Calculated properties

the gas-phase dissociative ionization e⁻ + La(NMe2)2(OH) → La(NMe2)(OH) + NMe2⁺ (rearranged) + 2 e⁻
functional: B2GP-PLYP-D3(BJ)//ωB97X-D3(BJ)
remark: not checked against measurements
thermochemical threshold at 0 K: 9.11 eV

gas-phase dissociative electron attachment e⁻ + NiCl2(NCMe) → NiCl(NCMe) + Cl⁻, NCMe: acetonitrile
functional: CCSD(T)//ωB97X-D3(BJ)
remark: not checked against measurements
thermochemical threshold at 0 K: -0.64 eV